First-principles data

[rVV10] BaPbZr2O6 (Pmm2), +3% uniaxial strain along [001], other dimensions held: average electron effective mass = 1.24 m₀
[mBJ] Sr2AlTaO6 (strontium aluminum tantalate) (P4/mmm) (remark: doubtful): average electron effective mass = 0.53 m₀
[GFN1-xTB (tight binding)] ordered Mo0.5W0.5S0.5Se1.5 (P3m1), +3% uniaxial strain along [0001], other dimensions held (remark: doubtful: it relaxed to a cell whose proportions differ from the given one's by over 8%): average electron effective mass = 0.92 m₀
[WC] Na2Cd3Te4 (P-43m): average electron effective mass = 0.10 m₀
[PBEsol] Bi2FeAlO6 (R3), +2.25% shear strain between [1-100] and [0001] (remark: doubtful): average electron effective mass = 5.19 m₀
[PBEsol] ordered Al0.5InGa0.5O3 (R3): average electron effective mass = 0.24 m₀
[PBE] Mg2TiGeO6 (R3), at 20 GPa: average electron effective mass = 1.61 m₀
[rev-vdW-DF2] WMoSe4 (P-3m1), at 6 GPa: average electron effective mass = 0.45 m₀